Calculated properties

At the r2SCAN level, Mn2BiSb3 in Fmm2 (on the lattice of Ti2BiSb3) shows a near-Fermi-level density of states (DOS, window half-width ≈ 0.2 eV) of 0.511 states/eV per atom, a spin polarization near E_F of -23.80 % and a largest local magnetic moment (spin contribution) of 3.778 Bohr magnetons. According to r2SCAN, tetragonal AgAl2S4 in P-42m (+1% biaxial strain parallel to (001)) has a near-Fermi-level density of states (DOS, window half-width ≈ 0.2 eV) of 0.649 states/eV per atom, a strain-induced change in total energy of 1.328 meV per atom and a mean in-plane stress σ_∥ (positive = tensile) of 0.850 GPa. According to LDA, orthorhombic NiPSiO in Pmc2_1 has a near-Fermi-level density of states (DOS, window half-width ≈ 0.2 eV) of 0.358 states/eV per atom. According to TPSS, tetragonal dizirconium silicide (Zr2Si) in I4/mcm has a near-Fermi-level density of states (DOS, window half-width ≈ 0.2 eV) of 0.525 states/eV per atom. According to SCAN, hexagonal PtNi3Si2 in P-6m2 (at 3 gigapascals) has a near-Fermi-level density of states (DOS, window half-width ≈ 0.2 eV) of 0.514 states/eV per atom. At the r2SCAN+rVV10 level, orthorhombic chromium monoboride (CrB) in Cmcm shows a near-Fermi-level density of states (DOS, window half-width ≈ 0.2 eV) of 0.599 states/eV per atom and a Fermi velocity averaged over the Fermi surface of 3.634 10⁵ m/s. At the r2SCAN-L level, cubic TaSb in P2_13 shows a near-Fermi-level density of states (DOS, window half-width ≈ 0.2 eV) of 0.734 states/eV per atom. According to r2SCAN+D3(BJ), rhombohedral TiNb3W3Al in R3 (-0.75% uniaxial strain parallel to [11-20]) has a near-Fermi-level density of states (DOS, window half-width ≈ 0.2 eV) of 0.555 states/eV per atom. According to HSE06, Fe2PtNiN in P4/mmm (at 10 GPa) has a near-Fermi-level density of states (DOS, window half-width ≈ 0.2 eV) of 0.263 states/eV per atom, a spin polarization near E_F of -51.16 % and a largest local magnetic moment (spin contribution) of 3.083 Bohr magnetons. At the LAK level, tetragonal ScSbS in P4/nmm (same cell size and shape as ScAsS) (remark: doubtful: the k-mesh, or the interpolation on it, may be too coarse) shows a near-Fermi-level density of states (DOS, window half-width ≈ 0.2 eV) of 0.065 states/eV per atom. At the PBEsol level, orthorhombic ordered Mn2Ga0.5Al0.5 in Cmmm shows a near-Fermi-level density of states (DOS, window half-width ≈ 0.2 eV) of 0.957 states/eV per atom. At the PBEsol+SOC level, tetragonal Fe6InSb in P4/mmm shows a near-Fermi-level density of states (DOS, window half-width ≈ 0.2 eV) of 0.777 states/eV per atom, a largest local magnetic moment (spin contribution) of 2.493 Bohr magnetons and a largest absolute orbital contribution to an atom's magnetic moment of 0.079 Bohr magnetons.